{"compound": "RbZnP", "space_group": "P6₃/mmc", "method": "HSE06", "lattice constant a [Å]": 4.113, "lattice constant c [Å]": 10.89, "density [g/cm³]": 3.785, "mean distance to the nearest neighbour [Å]": 2.787, "shortest distance between two atoms [Å]": 2.375}
{"compound": "IrRhCo₂Al₄", "space_group": "P4/mmm", "method": "PBEsol", "density of states within about 0.4 eV of the Fermi level [states/eV per atom]": 0.367, "spin polarisation near the Fermi level [%]": 7.67, "largest spin moment on one atom [μB]": 0.293, "energy of mixing from RhCoAl2 and IrCoAl2 in the P4/mmm structure [meV/atom]": 2.532}
{"compound": "HgZn₂Se₃", "space_group": "P3m1", "system": "substitutional Fe impurity at the Zn site (site 4 of 4), 1 in every 12 substituted", "method": "r2SCAN", "remark": "doubtful: the moment doesn't fit the electron count, so bands are partly filled on this k-mesh", "net spin moment of the cell [μB]": 4.221, "largest spin moment on one atom [μB]": 3.509}
{"compound": "V5MoSi2", "space_group": "P-4m2", "system": "Ti substituting for V (site 1 of 2), 1 in 20", "method": "r2SCAN+rVV10", "density of states within about 0.4 eV of the Fermi level [states/eV per atom]": 1.017}
{"compound": "Ta3NbV6Si6", "space_group": "Amm2", "system": "Sn substituting for Ta (next to 5 Si, 2 Ta and 8 V), 1 in 6", "method": "r2SCAN", "density of states within about 0.4 eV of the Fermi level [states/eV per atom]": 0.692}
{"compound": "V₄W₃(1 0 1)", "space_group": "I4/mmm", "system": "9.1 Å thick", "method": "HSE06", "density of states within about 0.2 eV of the Fermi level [states/eV per atom]": 0.683}
{"compound": "SrCa₇", "space_group": "Fm3̄m", "system": "substitutional La impurity at the Sr site, 1 in every 4 substituted", "method": "HSEsol", "density of states within about 0.4 eV of the Fermi level [states/eV per atom]": 0.969}
{"compound": "Na4NiTeO6", "space_group": "P-1", "method": "r2SCAN", "calculated widest gap near the Fermi level [eV]": 2.385, "calculated gap between filled and empty levels [eV]": 2.385}
{"compound": "Mo2C", "space_group": "Pnnm", "system": "(010) surface, 10.4 Å film", "method": "r2SCAN", "density of states within about 0.2 eV of the Fermi level [states/eV per atom]": 0.611}
{"compound": "Ge3Si8C", "space_group": "Cm", "system": "neutral Ge vacancy (next to 1 C), 36-atom cell", "method": "r2SCAN", "largest shift of a host atom [Å]": 1.161}
{"compound": "Sc2MoGa5", "space_group": "I4mm", "system": "Mg substituting for Sc, 1 in 8", "method": "r2SCAN", "substitution energy [eV]": 1.42}
{"compound": "NbSe₂Br₂", "space_group": "C2/m", "system": "2D sheet, 1L nanosheet", "method": "PET-OMAD-S+D3(BJ) (machine-learned potential)", "energy of formation [eV per atom]": -0.79}
{"compound": "Hf3TaRh2", "space_group": "P4/mmm", "system": "(110) surface, 9.2 Å film", "method": "LDA", "remark": "doubtful: it includes the strain energy of another functional's geometry", "surface energy [J/m²]": 2.12}
{"compound": "AuBiO₂", "system": "film, in (001) orientation,, about 12 Å thick, orientation given in the ordered crystal's axes, with yttrium in place of the outermost bismuth", "method": "HISS", "electron affinity [eV]": 2.24}
{"compound": "Ag4HgGe2S7", "space_group": "Cc", "system": "Ga substituting for Ge (site 1 of 2), 1 in 4", "method": "r2SCAN+SOC", "substitution energy [eV]": -0.27}
{"compound": "Au₂Sn₃(101̄0)", "space_group": "R3̄c", "system": "8.4 Å thick", "method": "HSE06", "remark": "doubtful", "density of states within about 0.2 eV of the Fermi level [states/eV per atom]": 0.313}
{"compound": "WPt₂", "space_group": "Immm", "system": "substitutional Na impurity at the W site, 1 in every 9 substituted", "method": "PBEsol", "density of states within about 0.4 eV of the Fermi level [states/eV per atom]": 0.537}
{"compound": "CsRbBi₂S₄", "space_group": "C2", "method": "HSE06", "calculated band gap [eV]": 2.60}
{"compound": "NpP (neptunium monophosphide)", "space_group": "Pm3̄m", "method": "OFR2", "density of states within about 0.4 eV of the Fermi level [states/eV per atom]": 1.602, "spin polarisation near the Fermi level [%]": 82.24, "largest spin moment on one atom [μB]": 3.736, "lab value": "NpP (NaCl type, Fm-3m): ordered moment 2.3 μB (for Np, larger of two moments in 3+3- structure)"}
{"compound": "AgAl(1 1 0)", "space_group": "P4/mmm", "system": "10.1 Å thick", "method": "LDA", "remark": "doubtful: it includes the strain energy of another functional's geometry", "surface energy [J/m²]": 1.24}
{"compound": "Fe7Ni2", "space_group": "P-3m1", "method": "PBEsol+DMFT", "largest lasting moment of a d shell in the paramagnet [μB]": 2.180, "largest instantaneous moment of a d shell [μB]": 2.552}
{"compound": "PtPd₃Ag₂(0 0 1)", "space_group": "P2₁/m", "system": "8.4 Å thick", "method": "r2SCAN", "work function [eV]": 4.75}
{"compound": "HfCo₄Ge₆(1 0 0)", "space_group": "I4̄2m", "system": "9.2 Å thick", "method": "HSE06", "density of states within about 0.2 eV of the Fermi level [states/eV per atom]": 0.282}
{"compound": "CsCaHF₂", "space_group": "P4/mmm", "method": "MS0", "calculated band gap [eV]": 5.25}
{"compound": "Hf2NbVN4", "space_group": "P3m1", "system": "O substituting for N (next to 3 Nb and 3 V), 1 in 16", "method": "PBEsol", "substitution energy [eV]": -1.10}
{"compound": "Nb₃Au₂", "space_group": "I4/mmm", "system": "substitutional Pt impurity at the Au site, 1 in every 10 substituted", "method": "r2SCAN", "density of states within about 0.4 eV of the Fermi level [states/eV per atom]": 0.650}
{"compound": "BaLaZn₂Si₂", "space_group": "P3̄m1", "system": "substitutional Ga impurity at the Zn site, 1 in every 8 substituted", "method": "vdW-DF2", "density of states within about 0.4 eV of the Fermi level [states/eV per atom]": 0.511}
{"compound": "Pb₅S₂Se₃", "space_group": "Immm", "system": "neutral Se vacancy (site 1 of 2), 30-atom cell, chemical potentials of the pure elements", "method": "r2SCAN", "defect formation energy [eV]": 2.52}
{"compound": "TaCu₂(112̄0)", "space_group": "P6/mmm", "system": "6.3 Å thick", "method": "rev-vdW-DF2", "remark": "doubtful: it includes the strain energy of another functional's geometry", "surface energy [J/m²]": 2.41}
{"compound": "Ag₅Cu₃(1 0 0)", "space_group": "C2/m", "system": "4.5 Å thick", "method": "SevenNet-l3i5 (machine-learned potential)", "surface energy [J/m²]": 1.01}
{"compound": "VMo", "space_group": "P4/nmm", "method": "LDA", "density of states within about 0.2 eV of the Fermi level [states/eV per atom]": 0.729, "mean Fermi velocity [10⁵ m/s]": 5.747}
{"compound": "Ca₂PdAl₃(101̄0)", "space_group": "P6₃/mmc", "system": "4.8 Å thick", "method": "r2SCAN+SOC", "density of states within about 0.2 eV of the Fermi level [states/eV per atom]": 0.843}